DFT results

ordered Ge0.625Si0.375 in #156, uniaxial strain ∥ [0001]: -3.6%, transverse dimensions constant / PET-OMat-S (machine-learned potential) / strain energy per atom: 14.87 meV/atom / uniaxial stress (tension positive): -5.986 GPa
SnGeO4 in Cmmm, +5.4% shear strain between [001] and [010] / rigid-ion Morse (force field) / strain energy per atom: 8.715 meV/atom / τ_shear: 4.894 GPa